Calculated properties

* C₄H₃AgN₂O (space group P2₁/c): r²SCAN+rVV10 C46 -0.8 GPa
* Li₂Nd₂Si₃ (space group Cmcm): r²SCAN C11 138 GPa, C12 32.9 GPa, C13 46.5 GPa, C22 161 GPa, C23 28.6 GPa, C33 121 GPa
* TaNb₂Sb (space group Ama2): r²SCAN C44 125 GPa, C55 73.0 GPa, C66 72.9 GPa
* NiInGa₂ (space group Cmcm): r²SCAN C11 126 GPa, C12 77.5 GPa, C13 81.6 GPa, C22 187 GPa, C23 50.9 GPa, C33 153 GPa
* La₅NiTe₂ (space group Pbam): r²SCAN+rVV10 C11 56.8 GPa, C12 30.1 GPa, C13 44.0 GPa, C22 84.4 GPa, C23 46.3 GPa, C33 78.7 GPa
* Cu₂InAlTe₄ (space group I-42m): r²SCAN+rVV10 C11 75.1 GPa, C12 46.2 GPa, C13 45.5 GPa, C33 76.9 GPa, C44 32.5 GPa, C66 33.7 GPa
* HfZrCuSi4 (space group Cmcm): r²SCAN C11 259 GPa, C12 83.2 GPa, C13 92.5 GPa, C22 192 GPa, C23 88.4 GPa, C33 271 GPa
* Ba₂Fe₃HP₆O₂₂ (space group P-1): r²SCAN+U C45 7.3 GPa, C46 -11.8 GPa, C56 -4.8 GPa
* Ca₃Ti₅O₁₂ (space group C2/c): r²SCAN+U C44 71.5 GPa, C55 53.9 GPa, C66 52.0 GPa, C15 -3.5 GPa, C25 -1.1 GPa, C35 1.2 GPa
* Ni₃Cu₂Ga₂ (space group C2/m): r²SCAN C46 13.6 GPa
* C₁₀H₁₈CdO₉ (space group C2/c): r²SCAN+rVV10 C44 11.6 GPa, C55 8.1 GPa, C66 4.5 GPa, C15 -4.1 GPa, C25 -2.2 GPa, C35 -3.3 GPa
* Y₃Au₂Zn₂Si₄ (space group Immm): r²SCAN C44 59.5 GPa, C55 60.8 GPa, C66 51.3 GPa
* Pr₃Au₃Sb₄ (space group I-43d): r²SCAN+rVV10 C11 141 GPa, C12 57.4 GPa, C44 45.8 GPa
* TaRhAu₂ (space group Pmma): r²SCAN C11 237 GPa, C12 166 GPa, C13 132 GPa, C22 213 GPa, C23 165 GPa, C33 258 GPa
* Ba₂Mg₁₂Sn₇ (space group P-3): r²SCAN C11 91.5 GPa, C12 24.4 GPa, C13 17.1 GPa, C33 88.8 GPa, C44 28.9 GPa, C14 -1.0 GPa
* CdFe₂Br₈ (space group C2/m): r²SCAN+U+rVV10 C11 19.6 GPa, C12 9.1 GPa, C13 7.1 GPa, C22 13.9 GPa, C23 5.7 GPa, C33 32.4 GPa
* CeFeSi₂ (space group P-1): r²SCAN C24 4.7 GPa, C25 0.6 GPa, C26 1.0 GPa, C34 21.6 GPa, C35 -0.9 GPa, C36 0.6 GPa
* CoTi₃V₂(PO₄)₆ (space group P1): r²SCAN+U C44 63.3 GPa, C55 65.2 GPa, C66 61.6 GPa, C14 -5.6 GPa, C15 -8.3 GPa, C16 -9.1 GPa
* SrAu₂SnSe₄ (space group I222): r²SCAN+rVV10 C11 69.4 GPa, C12 17.1 GPa, C13 30.9 GPa, C22 47.4 GPa, C23 21.9 GPa, C33 32.6 GPa
* BaAuS₆ (space group P-1): r²SCAN+rVV10 C24 0.5 GPa, C25 -0.9 GPa, C26 -1.5 GPa, C34 7.2 GPa, C35 -1.0 GPa, C36 5.6 GPa
* ZrBr₃ (space group P6₃/mcm): r²SCAN+rVV10 C11 23.9 GPa, C12 6.0 GPa, C13 5.7 GPa, C33 87.7 GPa, C44 7.8 GPa
* Cs(H₃PO₄)(H₂PO₄) (space group P2₁/c): r²SCAN C46 0.6 GPa
* Pt₃AuAs₈ (space group R-3): r²SCAN C15 2.8 GPa
* C₇H₁₁NO₅ (space group P-1): r²SCAN+rVV10 C24 -2.9 GPa, C25 1.2 GPa, C26 1.4 GPa, C34 -8.1 GPa, C35 -3.5 GPa, C36 2.3 GPa
* LuPdAs (space group P-62m): r²SCAN C11 175 GPa, C12 87.0 GPa, C13 88.5 GPa, C33 193 GPa, C44 62.5 GPa
* SrP₂S₆ (space group C2/c): r²SCAN+rVV10 (remark: elastically unstable) C11 49.9 GPa, C12 17.4 GPa, C13 5.1 GPa, C22 43.5 GPa, C23 28.5 GPa, C33 66.8 GPa
* VW2Cr (space group P4/mmm): r²SCAN C11 433 GPa, C12 240 GPa, C13 170 GPa, C33 501 GPa, C44 99.4 GPa, C66 158 GPa
* MnCrF₅ (space group C2/c): r²SCAN+U C11 203 GPa, C12 21.0 GPa, C13 72.0 GPa, C22 156 GPa, C23 50.7 GPa, C33 148 GPa
* In15SnO24 (space group R-3): r²SCAN C15 0.7 GPa
* KV4O8 (space group C2/m): r²SCAN+U C11 195 GPa, C12 92.5 GPa, C13 116 GPa, C22 302 GPa, C23 97.0 GPa, C33 220 GPa
* Ca₃Au₄Al₂ (space group C2/m): r²SCAN C11 79.2 GPa, C12 67.6 GPa, C13 48.5 GPa, C22 119 GPa, C23 52.3 GPa, C33 99.1 GPa
* BaSn5Te6 (space group C2/m): r²SCAN+rVV10 C46 24.8 GPa